First-principles data

| Compound | Symmetry | System | Theory | Remark | Magnetic moment [Bohr magnetons per atom] |
|---|---|---|---|---|---|
| Heusler SnRu2Mn | - | (110) facet, 8.7 Å film | PBEsol | not the ground state | 0.7 |
| TiTl2LiCl6 | P-3m1 | (10-10) facet, 17.8 Å film | LDA | - | 0.1 |
| EuIrPt | Imma | - | mBEEF | - | 2.2 |
| Pt5Co3Fe2 | P4/mmm | - | r2SCAN | - | 1.4 |
| Fe2S3N | Pm | - | LDA | - | 0.1 |
| ordered Hf0.5Ti0.5VSe4 | C2/m | - | rVV10 | - | 0.2 |
| NpAsS | P4/nmm | (100) surface, 7.6 Å film | r2SCAN | - | 1.3 |
| Os3CoV4 | Im-3m | - | OFR2 | - | 0.5 |